Simulation summary

compound & space group & system & theory & remark & result & measured \\
\hline
Li$_5$Zr$_3$S$_8$ & R-3m, #166 & - & r2SCAN & - & formation energy -1.73 eV/atom & - \\
MnIr2 & Cmcm & (001) surface & r2SCAN & - & work function 5.25 eV & - \\
ScZr$_3$N$_4$ & Pm-3m, #221 & - & r2SCAN & - & net magnetic moment 0.00 μB/atom & - \\
Sr$_3$Fe$_3$TaSi$_2$O$_{14}$ & P321, #150 & - & r2SCAN+U & - & formation energy -2.83 eV/atom & - \\
Ta$_2$O$_5$ & Pnma, #62 & - & HSE06 & - & computed band gap 4.56 eV & Ta2O5 (phase not stated): band gap = 4.0 eV (approximate) \\
PtIn6Ga2O8 & Fm-3m & - & the RPA on formation and cohesion (on r2SCAN's orbitals) & from fcc In & formation energy by the RPA -1.68 eV per atom & - \\
distorted-rutile NbO$_2$ & I4$_1$/a, #88 & - & r2SCAN & - & bulk modulus 237 GPa & bulk modulus = 235.8 GPa (tetragonal, 298 K, adiabatic, Hill average from single-crystal constants, ultrasonic pulse) \\
FeCo$_3$Al$_2$ & P4/mmm, #123 & - & PBEsol+DMFT at 600 K with a fixed double counting & - & magnetic ions' share of the states at the poorer edge of the gap by DMFT, taken as 0 if there is no gap or a wide band sets it 0.00 %; mean lasting moment of the Fe atoms by DMFT 2.55 μB & - \\
YZr$_3$N$_4$ & R-3m, #166 & - & r2SCAN & - & formation energy -1.95 eV/atom & - \\
CoNbO$_4$ & C2/m, #12 & - & the RPA on a reaction (on r2SCAN's orbitals, with some energies from r2SCAN) & from its rivals & mean voltage with Li down to 0.05 V by the RPA 1.50 V & - \\
Li$_9$NS$_3$ & Pm-3m, #221 & - & r2SCAN & - & bulk modulus 50 GPa & - \\
Cu$_2$MnAl Heusler alloy & - & (211) face & r2SCAN & - & surface energy 1.76 J/m2 & - \\